W<sub>5</sub>Si<sub>3</sub> (I4/mcm), Si self-interstitial / PBEsol + defect scattering theory (remark: not checked against measurements; spin-orbit coupling would change it; another form has nearly the same energy) / isotropic average of the dilute-limit defect resistivity per at.% 88.5 μΩ cm per at.%